Crystal  Symmetry  Case  Functional  Remark  Base-10 logarithm of the number of vacancies per host atom needed to bind half of the phosphorus atoms at 100 °C  Base-10 logarithm of the number of vacancies per host atom needed to bind half of the phosphorus atoms at 400 °C  Base-10 logarithm of the number of vacancies per host atom needed to bind half of the phosphorus atoms at 800 °C
IrO2  P42/mnm  V_Ir–P complex  r2SCAN  not checked against measurements  -102.0  -56.7  -35.7
ZrN  Fm-3m  V_N–P complex  r2SCAN  not checked against measurements  -77.6  -42.8  -26.6